compound, space group, case, method, remark, result
GeNi9Pb2, P-3m1, -, DFT-PBEsol, -, energy of formation -0.01 eV per atom
Ba2Ga3Si (11-20) surface, P-6m2, 4.3 Å thick film, DFT-r2SCAN, -, density of states within about 0.2 eV of the Fermi level 0.725 states/eV per atom
AgBiCl6Cs2 (100) surface, I4/m, 15.1 Å thick film, DFT-PBEsol, -, mean distance to the nearest neighbour 2.763 Å; distance between the film's outermost nuclei 14.18 Å; shortest distance between two atoms 2.417 Å
AlLa2Si2, P4/mbm, "neutral aluminum vacancy (V_Al), 30-atom simulation cell", BEEF-vdW, -, density of states within about 0.4 eV of the Fermi level 0.468 states/eV per atom
F2Mn2OSe2Sr2, I4/mmm, "arsenic-for-selenium substitution (As_Se), sublattice concentration 1/8", DFT-r2SCAN, -, lattice constant a 4.114 Å; lattice constant c 19.01 Å; mean distance from the doped site to its 4 nearest neighbours 2.640 Å; change in volume per atom -0.545 %
AlInTe4Zn, I-4, "lead-for-indium substitution (Pb_In), sublattice concentration 1/8", M05, -, largest spin moment on one atom 0.128 μB
ordered CoSn0.5Ge0.5 (001) surface, P21/c, 5.4 Å thick film, DFT-HSE06, -, density of states within about 0.2 eV of the Fermi level 0.187 states/eV per atom; spin polarisation near the Fermi level 76.93 %; largest spin moment on one atom 1.972 μB
Cd2CsRb3Sn2Te8, P222, -, DFT (LDA), -, mean electron mass 0.35 electron masses
BiCa4OPt, I4mm, "neutral bismuth vacancy (V_Bi), 35-atom simulation cell", DFT-HSE06, -, density of states within about 0.4 eV of the Fermi level 0.291 states/eV per atom
ordered CdSe0.5S0.5, P-4m2, -, WC, doubtful: it includes the strain energy of another functional's geometry, energy of mixing from CdS and CdSe in the F-43m structure 5.629 meV/atom
AgCu4Pt2 (11-20) surface, R3m, 6.7 Å thick film, EAM (force field), -, surface energy 1.97 J/m²
AgZnZr4 (110) surface, P4/mmm, 6.9 Å thick film, HISS+SOC, -, density of states within about 0.2 eV of the Fermi level 0.816 states/eV per atom